Computed values

With PET-MAD-S 1.6+D3(BJ) (machine-learned potential), we obtain for an orthorhombic TiPtSi(001) slab (Pnma) (11.0 Å film) a surface energy per unit area of 2.8 J/m².